DFT results

formula, space group, method, result
Ti8C2N3, C2/m, DFT-r2SCAN, field gradient Vzz (C) 0.59 ×10²¹ V/m²; field gradient's asymmetry (C) 0.03
Sr2CuInO3S, "P4/nmm, #129", DFT-r2SCAN, field gradient Vzz (Cu) 1.24 ×10²¹ V/m²; field gradient's asymmetry (Cu) 0.00; quadrupole coupling size (Cu) 6.57 MHz; highest NQR line (Cu) 3.29 MHz; field gradient Vzz (In) 9.03 ×10²¹ V/m²; field gradient's asymmetry (In) 0.00